Computed values

Task: estimate the RPBE result for diffusion of the pair of substitutional As and a vacancy on Si sites along the Σ11 (113)[1-10] symmetric tilt grain boundary in fluorite CoSi2 (remark: not checked against measurements).
Answer: defect formation energy at the boundary minus that of the same defect in bulk CoSi2 -1.55 eV

Q: What does RPBE give for diffusion of the Si vacancy along the coincidence interface of Si-terminated CoSi2(111) with Ru(0001) (matched at 7:13 surface cells, rotated by 5.2°, Ru strained by 2% and 2%) (remark: the same calculation in r2SCAN missed its lab check; an idealized interface)?
A: The defect formation energy at the boundary minus that of the same defect in bulk CoSi2 is -0.33 eV.